DFT results

compound & case & functional & remark & atomic s spin population ρ$_{s}$ in the PAW sphere [electrons] & p-projected spin density integrated over the atomic PAW sphere [electrons] & net spin of d character in the atom's projector augmented-wave sphere [electrons] \\
\hline
amorphous InGaZnO4 of low density (5.53 g/cm³) & Zn atom (neighbours O at 1.92, 1.93, 1.99 and 2.01 Å; nearest metal Zn at 3.00 Å; 4.71 Å from the defect) at an O vacancy holding one H (charge 0; as H on metal; the missing O was bonded to 3 In and 1 Ga; nearest metals Ga at 1.9 Å, In at 2.3 Å, In at 2.5 Å, In at 2.8 Å and In at 2.9 Å) & LAK on r2SCAN geometries & a learned potential made the glass; this form is never the stable one in HSE06 & -0.002 & -0.002 & 0.002 \\